Simulation summary

free-standing HfO2 slab (parent phase: monoclinic P21/c, orientation: (-101), cation layers: 8), after adsorption of 1 H2O per 35 Å² on each of the two surfaces / PBEsol on r2SCAN+rVV10 geometries (remark: not checked against measurements) / ΔE vs. bulk m-phase (P21/c) and free H2O at 0 K 184.8 meV per cation
substrate-free ZrO2 film with a thickness of 4 cation layers, cut parallel to the (100) plane of the polar Pca21 crystal, c-axis polarization, 2 H2O added to each side of the slab, in-plane cell area 26 Å² / one-shot HSE06 on r2SCAN+rVV10 orbitals and geometries (remark: not checked against measurements) / ΔE vs. bulk m-phase (P21/c) and free H2O at 0 K 59.3 meV per cation / relative energy of the parent bulk polymorph, referenced to bulk monoclinic P21/c 62.4 meV per cation